First-principles data

crystal  symmetry  case  functional  result
tetragonal Zr₂MoGe₂  P4/mbm, no. 127  lattice fixed to that of Ti₂MoGe₂  rMS-RPBEl  DOS near EF (about ±0.2 eV) 0.276 states/eV per atom
tetragonal CsKCa₂Bi₂  P4mm, no. 99  -  PBEsol  enthalpy of formation -0.7 eV per atom
Cd2Hg5S7  R3m  -  PBEsol  enthalpy of formation -0.3 eV per atom
LuZr4TiGe4  P4/m  -  SevenNet-l3i5 (machine-learned potential)  elastic stiffness constant C44 52.86 GPa; νH 0.329; longitudinal wave velocity of the polycrystalline aggregate 4.997 km s⁻¹; transverse acoustic velocity vT in polycrystalline form 2.525 km s⁻¹; elastic-constant Debye temperature TD 312.0 K